compound; symmetry; system; method; remark; result
cubic IrSn2 (311) surface; Fm-3m; 5.7 Å thick layer; r2SCAN+SOC; -; density of states within about 0.2 eV of the Fermi level 0.526 states/eV per atom
Hf4TiN5; I4/m; (110) surface, 5.0 Å film; DFT-HSE06; -; density of states within about 0.2 eV of the Fermi level 0.370 states/eV per atom
Hf5Fe4Pd; P4/mmm; (101) surface, 6.0 Å film; DFT-PBEsol; -; density of states within about 0.2 eV of the Fermi level 0.927 states/eV per atom
ScCoNiGe2; I-4m2; -; DFT-r2SCAN; -; "density of states within about 0.2 eV of the Fermi level 0.472 states/eV per atom; spin polarisation near the Fermi level 15.16 %; largest spin moment on one atom 1.014 μB"
orthorhombic SrZn2Al5 (010) surface; Immm; 11.0 Å thick layer; DFT-PBEsol; doubtful; density of states within about 0.2 eV of the Fermi level 0.311 states/eV per atom
cubic La2IrPd (110) surface; Fm-3m; 5.0 Å thick layer; rev-vdW-DF2; -; density of states within about 0.2 eV of the Fermi level 0.614 states/eV per atom
orthorhombic AuSn (100) surface; Pnma; 13.0 Å thick layer; DFT (LDA); doubtful; density of states within about 0.2 eV of the Fermi level 0.392 states/eV per atom
trigonal MgYNi2Si2 (11-20) surface; P-3m1; 4.0 Å thick layer; DFT-PBEsol; -; density of states within about 0.2 eV of the Fermi level 0.785 states/eV per atom